First-principles data

We ran PBE0-D3(BJ)/SMD//B3LYP-D4 with 12 explicit outer waters on the aqueous equilibrium [MoOCl(OH)3(H2O)]⁻ ⇌ [MoO2Cl(OH)2]²⁻ + H2O + H⁺ (remark: the same calculation in ωB97M-V/SMD missed its lab check; the method's mean absolute error on like measurements is 2.2 log units) and found that its acid dissociation constant (pKa) at 25 °C is 8.5.
We ran transition-state theory on r2SCAN+rVV10 on the reaction Hf-O + H2 → Hf-H + H-O of one molecule with one Hf-O bond in amorphous HfSiO4 (at one 2.06 Å bond picked as typical, with the attacked Hf bonded to 6 O, and the leaving O to 3 Hf at angles of 111° and 115° to the bond) (remark: not checked against measurements; a learned potential made the glass; other bonds change too; may be several orders of magnitude too high; the search is unsure in glasses with a metal; the attacked bond doesn't fully break; no tunnelling or back reaction) and found that its log₁₀ k (k in s⁻¹, from the reactant complex, 25 °C) is -15.5 and its log₁₀ of the pseudo-first-order rate constant per bond in s⁻¹, in equilibrium with gas at 1 bar and 25 °C is -22.2.
When CH$_3$/Ru(10$\bar{1}$1) is calculated with optB88-vdW//rev-vdW-DF2 (remark: the same calculation in rev-vdW-DF2 missed its lab check on binding energies), the Gibbs free energy change on adsorption (harmonic) at 200 °C and 10 Pa is -1.29 eV, the Gibbs free energy change on adsorption (harmonic) at 300 °C and 10 Pa is -1.05 eV and the Gibbs free energy change on adsorption (harmonic) at 400 °C and 10 Pa is -0.80 eV.
When Ag adatom on free-standing 1H-MoS$_2$ monolayer with a Mo monovacancy is calculated with r2SCAN+rVV10 (remark: this method missed its lab check), the binding energy at the most stable site, relative to the free atom (positive = bound) is 3.72 eV, the energy at the top of the pass-through barrier, relative to the atom far from the sheet is -3.69 eV, the formation energy at the most stable site, referenced to bulk Ag is -0.56 eV, the energy of the penetration transition state referenced to bulk Ag is -0.53 eV, the lowest-energy-site energy with respect to an adatom on the pristine monolayer is -2.86 eV and the energy change from an adatom on the pristine sheet to the transition state for crossing the sheet is -2.82 eV.
We ran r2SCAN+rVV10 on single Li atom on suspended pristine single-layer h-BN, 4% biaxial tension applied (relaxed adsorbed position, 72 atoms per periodic cell of the sheet) and found that its highest occupied level relative to vacuum on the atom side is -2.90 eV and its bottom empty electronic level, measured from the vacuum level on the side where the atom sits is -1.81 eV.
We ran harmonic transition-state theory on r2SCAN+rVV10//rev-vdW-DF2 on SiClF$_2$(ads) → SiClF(ads) + F(ads) on Si-terminated tetragonal MoSi$_2$(112) (remark: the same calculation in rev-vdW-DF2 missed its lab check on barriers; the saddle has no imaginary mode on a rigid slab) and found that its decadic logarithm of the forward rate coefficient in s⁻¹ at 200 °C is 7.7, its decadic logarithm of the forward rate coefficient in s⁻¹ at 300 °C is 8.5, its decadic logarithm of the forward rate coefficient in s⁻¹ at 400 °C is 9.0 and its common logarithm of the rate constant of the back reaction in s⁻¹ per site, at 300 °C and unit coverages is 7.4.
We ran HSE06-D3(BJ)//r2SCAN+rVV10 with a ωB97M-V cluster correction on the etch step (*Si)SiF3 + HCl(g) → *SiH + SiClF3(g) (HCl breaking the last Si-Si back bond; once the site has reacted with 2 F2) on fluorine-passivated Si(100)-2×1 surface with one fluorine atom on each dimer atom (A$_{cell}$ = 1.18 nm²) (remark: r2SCAN+rVV10 missed its lab check on barriers; may include the relief of strain in an etched pit) and found that its reverse activation barrier with respect to the adsorbed final state is 3.31 eV.
When CH$_2$⁻ formation by electron attachment to gas-phase CH$_2$Br with loss of a neutral bromine atom is calculated with r2SCAN-D4//ωB97X-D3(BJ) (remark: not checked against measurements), the thermodynamic threshold (T = 0 K) is 2.87 eV.
We ran r²SCAN on N in an interstitial position in IGZO in #10 (ordered-cation model, N↑ − N↓ equivalent to 0 μB at q = +5 and 1 μB at q = +4) (remark: one charge is never the lowest (negative U); an unsure charge correction; one charge would lose its carrier to a band) and found that its configuration-coordinate difference ΔQ between the q = +5 and q = +4 equilibrium geometries is 5.00 amu^½ Å and its maximum ionic displacement between the +5 and +4 charge states is 0.43 Å.
We ran r2SCAN+rVV10 on polar Pca2₁ ZrO$_2$ with cation-site fractions of 6.25% La and 6.25% Ta (relaxed lattice parameters and positions (zero stress), one Zr$_{28}$La$_2$Ta$_2$O$_{64}$ SQS, no configurational averaging) (remark: not checked against measurements) and found that its one third of the trace of the optical dielectric tensor is 5.07.
We ran r2SCAN ΔSCF on r2SCAN+rVV10 geometries on a Cl atom (in Cl4Mo; bonded to Mo, and to W of the surface; one of 2 alike) of the adsorbed product of the step MoCl5 → MoCl4* + Cl* on clean (110) surface of tungsten (surface coverage 0.88 nm⁻²) (remark: not checked against measurements; the product may have lower forms) and found that its Cl 2p3/2 binding energy shift relative to Cl bonded to H in gas-phase HCl (work function of the adsorbate-free surface added) is -3.58 eV, its Cl 2p3/2 initial-state shift vs. H-bound Cl in HCl(g), adsorbate-free surface work function added is 0.53 eV and its screening term in ΔE$_B$(Cl 2p3/2) relative to H-bound Cl in HCl(g), with the adsorbate-free work function φ added to the Fermi-referenced E$_B$ is -4.11 eV.
We ran RPBE on r2SCAN+rVV10 geometries on a w-AlN(0001) capacitor (Ni(110) electrodes, shorted, V = 0) (idealized single-domain stack with sharp interfaces, film of 8 cation planes, its in-plane lattice imposed on cubic close-packed Ni) (remark: not checked against measurements) and found that its out-of-plane electric field E$_z$ inside the film (negative if antiparallel to P) is -3.1 MV/cm.
We ran PBEsol on Co6 cluster adsorbed on clean RuO$_2$(110) (most favorable lying-down configuration) (remark: the slab's magnetism may be an artefact) and found that its shortest Co-Co distance in the cluster is 2.23 Å, its d$_{min}$ to surface O is 1.86 Å, its net atomic charge summed over the cluster, Bader method is 2.80 e, its Σm_Hirshfeld over the cluster atoms (spin only) is 11.8 μB and its metal–support adhesion energy of the whole cluster, with the free cluster held in its adsorbed shape (positive if bound) is 13.22 eV.
We ran HSE06 on r2SCAN geometries on an In atom (bonded to 4 O; to 5 O without the defect; 2.50 Å from the defect) at an O vacancy holding one H (charge +1; as H on metal; the missing O was bonded to 3 In and 1 Ga; nearest metals Ga at 1.8 Å, In at 2.4 Å, In at 2.5 Å, In at 2.5 Å and Ga at 3.6 Å) in amorphous In-Ga-Zn oxide (In:Ga:Zn = 2:1:2) (remark: such values missed their lab check, which had only other elements; a learned potential made the glass) and found that its ¹¹⁵In quadrupolar coupling constant C_Q is -270 MHz.
When [Ti(C$_2$H$_3$O$_2$)(OH)$_3$(H$_2$O)](aq) + H$_2$O ⇌ [TiO(C$_2$H$_3$O$_2$)(OH)$_2$(H$_2$O)$_2$]⁻(aq) + H⁺(aq) (ligand, in any protonation state: acetate) is calculated with LC-ωPBE-D3(BJ)/SMD//B3LYP-D4 with no outer waters and a literature proton hydration energy (remark: the same calculation in ωB97M-V/SMD missed its lab check; the method's mean absolute error on like measurements is 4.1 log units), the acid dissociation constant (pKa) at 25 °C is 10.8.
We ran harmonic transition-state theory on rev-vdW-DF2 on the reaction Ni(iPr-dad)* → Ni* + iPr-dad* on Al/Ni-terminated NiAl(110) (iPr-dad: 1,4-diisopropyl-1,4-diazabutadiene) (remark: this method missed its lab check on barriers; only an estimate, as no saddle converged) and found that its decadic logarithm of the forward rate coefficient in s⁻¹ at 200 °C is 6.8, its decadic logarithm of the forward rate coefficient in s⁻¹ at 300 °C is 7.7, its decadic logarithm of the forward rate coefficient in s⁻¹ at 400 °C is 8.2 and its common logarithm of the rate constant of the back reaction in s⁻¹ per site, at 300 °C and unit coverages is 10.5.
We ran ωB97M-V//ωB97X-D3(BJ) on the gas-phase dissociation EtPO3H2⁺ → CH3CH2P(O)OH + OH⁺ (parent molecule: ethylphosphonic acid) (remark: not checked against measurements) and found that its dissociation energy D_0 is 8.08 eV.
We ran r2SCAN+rVV10 on the band of the Hf-Cl stretch of Cl bonded to Hf (mixed with the motion of the slab's own bonds; 2 modes per cell) at the reacting site after the step Si-H* + HfCl4 → Si-HfCl3* + HCl on H-terminated 4H-SiC(0001) (one H per surface Si atom) (1.0 nm² per periodic cell) (remark: the product may have lower forms; less sure, as it couples to atoms that were held) and found that its harmonic band position averaged over modes with intensities as weights is 374 1/cm and its ω$_{harm}$ (D in place of H) is 373 1/cm.
We ran B2GP-PLYP-D3(BJ)//ωB97X-D3(BJ) on the gas-phase dissociative ionization e⁻ + AlMe2(SMe) → AlMe2⁺ + SMe + 2 e⁻ (remark: not checked against measurements) and found that its thermodynamic threshold (T = 0 K) is 10.00 eV.
We ran PBE0-D3(BJ)//ωB97X-D3(BJ) on the reactant complex of the gas-phase reaction HCl + Si(O)(OSiH3)2 → SiCl(OH)(OSiH3)2 (singlet; second reactant: a molecular model of a silanone, which is an Si=O; surface modeled: silica) (remark: not checked against measurements) and found that its enthalpy change from the free reactants at 298 K is -45.4 kJ/mol.
When gaseous Al(OMe) (name: methoxoaluminium) is calculated with ωB97X-D3(BJ), the Al partial atomic charge (Hirshfeld) is 0.25 e and the q$_{Hirshfeld}$(OMe) is -0.25 e.
When the reaction CuCl* → Cu* + Cl* on Al-terminated θ-CuAl2(001) precovered with 2.7 Al per nm² (1.46 nm² cell) is calculated with rev-vdW-DF2 (remark: this method puts whole depositions too far uphill; the surface itself rearranges; an adsorbed state may be short-lived), the ΔE of reaction with adsorbates at infinite separation is -0.34 eV.
We ran LAK on r2SCAN geometries on an O atom (bonded to 3 In; 2.76 Å from the defect) at an O vacancy holding one H (charge +1; as H on metal; the missing O was bonded to 3 In; nearest metals In at 2.0 Å, In at 2.1 Å, In at 2.2 Å, In at 3.7 Å and In at 3.7 Å) in a-InGaO (In:Ga = 3:1) (remark: such values missed their lab check; a learned potential made the glass) and found that its electric quadrupole coupling constant C_Q of the O-17 nucleus is 5.68 MHz.
When the gas-phase dissociative ionization e⁻ + Mg(OH)(OEt) → Mg(OH) + OEt⁺ (rearranged) + 2 e⁻ is calculated with B2GP-PLYP-D3(BJ)//ωB97X-D3(BJ) (remark: not checked against measurements), the thermodynamic threshold (T = 0 K) is 10.32 eV.
When the gas-phase dissociative electron attachment e⁻ + ZnHPh → ZnH⁻ + Ph is calculated with B2GP-PLYP-D3(BJ)//ωB97X-D3(BJ) (remark: not checked against measurements), the thermodynamic threshold (T = 0 K) is 2.85 eV.
We ran harmonic transition-state theory on RPBE//rev-vdW-DF2 on scission of surface-bound CCHCHCCCO into surface-bound CCHCHCC and CO on Rh(211) and found that its decadic logarithm of the forward rate coefficient in s⁻¹ at 200 °C is 13.0, its decadic logarithm of the forward rate coefficient in s⁻¹ at 300 °C is 13.1, its decadic logarithm of the forward rate coefficient in s⁻¹ at 400 °C is 13.1 and its common logarithm of the rate constant of the back reaction in s⁻¹ per site, at 300 °C and unit coverages is -1.2.
We ran r2SCAN+rVV10 on acetic acid adsorbed on amorphous SiO2 with 4.1 F per nm² (molecular adsorbate, areal density 0.69 nm⁻²) (remark: one small patch, and a learned potential made the glass; the surface is metastable, as it has a lower form) and found that its shortest H-bond donated by the adsorbate (O–H···O, H···acceptor distance) is 2.02 Å, its largest Δd(C-O) on adsorption is -0.014 Å, its largest Δd(O-H) on adsorption is 0.007 Å and its largest change in C-C bond length on adsorption is -0.005 Å.
We ran rev-vdW-DF2 on an antiparallel bilayer of boron phosphide on WS2 in AbA Ba stacking (stacking sequence read from the bottom up, capital letters denote anions, lattice-matched by strain) (remark: not checked against measurements) and found that its potential step (top vacuum minus bottom vacuum) is 103.4 mV, its frequency of the shearing vibration between rigid layers is 11.1 1/cm and its wavenumber of the rigid-layer breathing mode is 52.8 1/cm.
When the gas-phase dissociative ionization e⁻ + BMe(OEt) → B(OEt) + CH3⁺ + 2 e⁻ is calculated with PBE0-D3(BJ)//ωB97X-D3(BJ) (remark: not checked against measurements), the thermodynamic threshold (T = 0 K) is 12.60 eV.
We ran optB88-vdW//rev-vdW-DF2 on SiCl$_3$F(ads) on PtSi(011) (b < a < c setting) with outermost Si layer (remark: the same calculation in rev-vdW-DF2 missed its lab check on binding energies) and found that its Gibbs free energy change on adsorption (harmonic) at 200 °C and 10 Pa is 0.72 eV, its Gibbs free energy change on adsorption (harmonic) at 300 °C and 10 Pa is 0.95 eV and its Gibbs free energy change on adsorption (harmonic) at 400 °C and 10 Pa is 1.19 eV.
When Ru replacing Ga in gallium antimonide is calculated with G₀W₀@r2SCAN + r2SCAN+rVV10 relaxation energies (remark: an unsure finite-size correction; spin-orbit coupling matters here, and is left out; less sure for a partly filled d or f shell; not converged with the cell's size; not checked against measurements), the (+1/0) defect level above the top of the valence band is 0.36 eV.
When an O vacancy occupied by a single H atom in amorphous In-Ga-Zn-O (In:Ga:Zn = 5:1:3) (defect charge 0, H bridging two Zn at 1.63 and 1.77 Å, H to nearest O 2.71 Å) is calculated with r²SCAN (remark: a learned potential made the glass), the Bader charge of the hydrogen atom is -0.43 e.